Within HSE06, a Pt-for-Si substitution (Pt<sub>Si</sub>) in beta-Si<sub>3</sub>N<sub>4</sub> (charge -1, spin 1/2, about C1 symmetry, nucleus: N with 2 Si at 1.66 to 1.67 Å and 1 Pt at 1.97 Å, 1.97 Å from the atom with the most spin) is found to have an isotropic ¹⁴N hyperfine coupling a of 4.00 MHz, an axial ¹⁴N hyperfine coupling b (A∥ = a + 2b) of 2.99 MHz, a quadrupole coupling eQVzz/h of ¹⁴N of -2.04 MHz, a field-gradient asymmetry η of 0.74, a net spin on the atom (in its Voronoi cell) of 0.053 electrons and a net s spin on the atom (in its PAW sphere) of 0.002 electrons.